Calculated properties

transition-state theory on r2SCAN+rVV10 run on hydrogenated amorphous silicon carbonitride (a-SiCN:H, 39 at.% H, Si36N22C28H54 cell), reaction Si-CH3 + HBr → Si-Br + CH4 of one molecule with one Si-CH3 bond, at one 1.87 Å bond picked for a low product, with the attacked Si bonded to 2 N and 2 C, and the leaving C to 3 H and 1 Si at angles of 110°, 111° and 113° to the bond (remark: not checked against measurements; the glass is a bond-switching model; no tunnelling or back reaction) finished: log10(A/s⁻¹) at 25 °C (ZPE term included in A) = 13.3, intrinsic rate constant at 400 °C with the molecule in place at the bond (log10 of the value in s⁻¹) = 9.1, log10(r/s⁻¹) for the per-bond rate r at 400 °C and an equilibrium gas pressure of 1 bar = -0.7, log10(A/s⁻¹) at 400 °C (ZPE term included in A) = 12.9, intrinsic rate constant at 900 °C with the molecule in place at the bond (log10 of the value in s⁻¹) = 10.6, log10(r/s⁻¹) for the per-bond rate r at 900 °C and an equilibrium gas pressure of 1 bar = 2.0
transition-state theory on r2SCAN+rVV10 run on hydrogenated amorphous silicon carbide (SiC:H) with 42% H (modelled as Si40C44H60), reaction Si-CH3 + NH3 → Si-NH2 + CH4 of one molecule with one Si-CH3 bond, at one 1.89 Å bond picked as typical, with the attacked Si bonded to 4 C, and the leaving C to 3 H and 1 Si at angles of 104°, 109° and 122° to the bond (remark: not checked against measurements; the glass is a bond-switching model; no tunnelling or back reaction) finished: log10(A/s⁻¹) at 25 °C (ZPE term included in A) = 12.3, intrinsic rate constant at 400 °C with the molecule in place at the bond (log10 of the value in s⁻¹) = -9.2, log10(r/s⁻¹) for the per-bond rate r at 400 °C and an equilibrium gas pressure of 1 bar = -12.8, log10(A/s⁻¹) at 400 °C (ZPE term included in A) = 11.4, intrinsic rate constant at 900 °C with the molecule in place at the bond (log10 of the value in s⁻¹) = -0.8, log10(r/s⁻¹) for the per-bond rate r at 900 °C and an equilibrium gas pressure of 1 bar = -5.0
transition-state theory on r2SCAN+rVV10 run on porous OSG low-k dielectric (SiCOH) with Si:CH3 = 3:2 (represented by Si27C18O45H54), reaction Si-CH3 + HF → Si-F + CH4 of one molecule with one Si-CH3 bond, at one 1.83 Å bond picked as typical, with the attacked Si bonded to 3 O and 1 C, and the leaving C to 3 H and 1 Si at angles of 110°, 110° and 112° to the bond (remark: not checked against measurements; the glass is a bond-switching model; no tunnelling or back reaction) finished: log10(A/s⁻¹) at 25 °C (ZPE term included in A) = 13.6, intrinsic rate constant at 400 °C with the molecule in place at the bond (log10 of the value in s⁻¹) = -1.2, log10(r/s⁻¹) for the per-bond rate r at 400 °C and an equilibrium gas pressure of 1 bar = -4.9, log10(A/s⁻¹) at 400 °C (ZPE term included in A) = 12.7, intrinsic rate constant at 900 °C with the molecule in place at the bond (log10 of the value in s⁻¹) = 4.4, log10(r/s⁻¹) for the per-bond rate r at 900 °C and an equilibrium gas pressure of 1 bar = -0.4
transition-state theory on r2SCAN+rVV10 run on hydrogenated amorphous silicon nitride (SiN:H) with 20% H (modelled as Si44N62H26), reaction Si-N + H2 → Si-H + H-N of one molecule with one Si-N bond, at one 1.71 Å bond picked as typical, with the attacked Si bonded to 4 N, and the leaving N to 3 Si at angles of 111° and 131° to the bond (remark: not checked against measurements; the glass is a bond-switching model; other bonds change too; the highest of 2 saddles; the attacked bond doesn't fully break; no tunnelling or back reaction) finished: log10(A/s⁻¹) at 25 °C (ZPE term included in A) = 11.8, intrinsic rate constant at 400 °C with the molecule in place at the bond (log10 of the value in s⁻¹) = -3.4, log10(r/s⁻¹) for the per-bond rate r at 400 °C and an equilibrium gas pressure of 1 bar = -12.8, log10(A/s⁻¹) at 400 °C (ZPE term included in A) = 11.8, intrinsic rate constant at 900 °C with the molecule in place at the bond (log10 of the value in s⁻¹) = 2.9, log10(r/s⁻¹) for the per-bond rate r at 900 °C and an equilibrium gas pressure of 1 bar = -4.8
transition-state theory on r2SCAN+rVV10 run on H-containing amorphous SiOCN (11 at.% H, simulated as Si40O40N18C10H14), reaction Si-O + H2 → Si-H + H-O of one molecule with one Si-O bond, at one 1.66 Å bond picked for a low product, with the attacked Si bonded to 2 O, 1 N and 1 C, and the leaving O to 2 Si at an angle of 172° to the bond (remark: not checked against measurements; the glass is a bond-switching model; no tunnelling or back reaction) finished: log10(A/s⁻¹) at 25 °C (ZPE term included in A) = 12.1, intrinsic rate constant at 400 °C with the molecule in place at the bond (log10 of the value in s⁻¹) = -4.0, log10(r/s⁻¹) for the per-bond rate r at 400 °C and an equilibrium gas pressure of 1 bar = -10.0, log10(A/s⁻¹) at 400 °C (ZPE term included in A) = 11.9, intrinsic rate constant at 900 °C with the molecule in place at the bond (log10 of the value in s⁻¹) = 2.6, log10(r/s⁻¹) for the per-bond rate r at 900 °C and an equilibrium gas pressure of 1 bar = -2.9
transition-state theory on r2SCAN+rVV10 run on amorphous carbon-doped silicon oxide (SiCOH) with a methyl/Si molar ratio of one third (represented by Si30C10O55H30), reaction Si-O + H2O → Si-OH + H-O of one molecule with one Si-O bond, at one 1.63 Å bond picked for a low product, with the attacked Si bonded to 3 O and 1 C, and the leaving O to 2 Si at an angle of 151° to the bond (remark: not checked against measurements; the glass is a bond-switching model; no tunnelling or back reaction) finished: log10(A/s⁻¹) at 25 °C (ZPE term included in A) = 14.6, intrinsic rate constant at 400 °C with the molecule in place at the bond (log10 of the value in s⁻¹) = 6.0, log10(r/s⁻¹) for the per-bond rate r at 400 °C and an equilibrium gas pressure of 1 bar = -2.4, log10(A/s⁻¹) at 400 °C (ZPE term included in A) = 13.5, intrinsic rate constant at 900 °C with the molecule in place at the bond (log10 of the value in s⁻¹) = 8.8, log10(r/s⁻¹) for the per-bond rate r at 900 °C and an equilibrium gas pressure of 1 bar = 0.8
transition-state theory on r2SCAN+rVV10 run on non-crystalline SiO2, reaction Si-O + HCl → Si-Cl + H-O of one molecule with one Si-O bond, at one 1.62 Å bond picked as typical, with the attacked Si bonded to 4 O, and the leaving O to 2 Si at an angle of 140° to the bond (remark: not checked against measurements; a learned potential made the glass; the attacked bond doesn't fully break; no tunnelling or back reaction) finished: log10(A/s⁻¹) at 25 °C (ZPE term included in A) = 9.9, intrinsic rate constant at 400 °C with the molecule in place at the bond (log10 of the value in s⁻¹) = -4.2, log10(r/s⁻¹) for the per-bond rate r at 400 °C and an equilibrium gas pressure of 1 bar = -7.1, log10(A/s⁻¹) at 400 °C (ZPE term included in A) = 10.5, intrinsic rate constant at 900 °C with the molecule in place at the bond (log10 of the value in s⁻¹) = 2.2, log10(r/s⁻¹) for the per-bond rate r at 900 °C and an equilibrium gas pressure of 1 bar = -1.7
transition-state theory on r2SCAN+rVV10 run on organosilicate glass (SiCOH) with 25% of its bridges as Si-CH2-Si (Si32C16O48H32 model), reaction Si-C + H2O → Si-OH + H-C of one molecule with one Si-C bond, at one 1.86 Å bond picked as typical, with the attacked Si bonded to 2 O and 2 C, and the leaving C to 2 H and 2 Si at angles of 108°, 110° and 118° to the bond (remark: not checked against measurements; the glass is a bond-switching model; no tunnelling or back reaction) finished: log10(A/s⁻¹) at 25 °C (ZPE term included in A) = 13.7, intrinsic rate constant at 400 °C with the molecule in place at the bond (log10 of the value in s⁻¹) = -6.3, log10(r/s⁻¹) for the per-bond rate r at 400 °C and an equilibrium gas pressure of 1 bar = -9.1, log10(A/s⁻¹) at 400 °C (ZPE term included in A) = 12.5, intrinsic rate constant at 900 °C with the molecule in place at the bond (log10 of the value in s⁻¹) = 1.3, log10(r/s⁻¹) for the per-bond rate r at 900 °C and an equilibrium gas pressure of 1 bar = -2.8
transition-state theory on r2SCAN+rVV10 run on Si28B6P4O75 model of BPSG with three B and two P for every 14 Si, reaction B-O + HF → B-F + H-O of one molecule with one B-O bond, at one 1.35 Å bond picked for a low product, with the attacked B bonded to 3 O, and the leaving O to 1 B and 1 Si at an angle of 134° to the bond (remark: not checked against measurements; the glass is a bond-switching model; the attacked bond doesn't fully break; no tunnelling or back reaction) finished: log10(A/s⁻¹) at 25 °C (ZPE term included in A) = 13.6, intrinsic rate constant at 400 °C with the molecule in place at the bond (log10 of the value in s⁻¹) = 4.2, log10(r/s⁻¹) for the per-bond rate r at 400 °C and an equilibrium gas pressure of 1 bar = 0.8, log10(A/s⁻¹) at 400 °C (ZPE term included in A) = 12.7, intrinsic rate constant at 900 °C with the molecule in place at the bond (log10 of the value in s⁻¹) = 7.5, log10(r/s⁻¹) for the per-bond rate r at 900 °C and an equilibrium gas pressure of 1 bar = 2.9
transition-state theory on r2SCAN+rVV10 run on non-crystalline silicon oxycarbide containing 9 atom % C but no H (simulation cell Si42C10O64), reaction Si-C + NH3 → Si-NH2 + H-C of one molecule with one Si-C bond, at one 2.05 Å bond picked for a low transition state, with the attacked Si bonded to 2 O and 2 C, and the leaving C to 4 Si at angles of 100°, 101° and 113° to the bond (remark: not checked against measurements; the glass is a bond-switching model; no tunnelling or back reaction) finished: log10(A/s⁻¹) at 900 °C (ZPE term included in A) = 12.9
transition-state theory on r2SCAN+rVV10 run on amorphous organosilicate dielectric (SiCOH) containing one -CH3 group per silicon atom (simulated as Si22C22O33H66), reaction Si-O + H2 → Si-H + H-O of one molecule with one Si-O bond, at one 1.63 Å bond picked for a low transition state, with the attacked Si bonded to 3 O and 1 C, and the leaving O to 2 Si at an angle of 132° to the bond (remark: not checked against measurements; the glass is a bond-switching model; no tunnelling or back reaction) finished: log10(A/s⁻¹) at 900 °C (ZPE term included in A) = 9.3
transition-state theory on r2SCAN+rVV10 run on non-crystalline HfSiO4, reaction Hf-O + H2O → Hf-OH + H-O of one molecule with one Hf-O bond, at one 2.24 Å bond picked as typical, with the attacked Hf bonded to 6 O, and the leaving O to 1 Si and 2 Hf at angles of 104° and 127° to the bond (remark: not checked against measurements; a learned potential made the glass; other bonds change too; includes the molecule's move from another atom, where it may react more easily; the attacked bond doesn't fully break; no tunnelling or back reaction) finished: log10(A/s⁻¹) at 25 °C (ZPE term included in A) = 13.7, log10(A/s⁻¹) at 400 °C (ZPE term included in A) = 12.8, log10(A/s⁻¹) at 900 °C (ZPE term included in A) = 12.5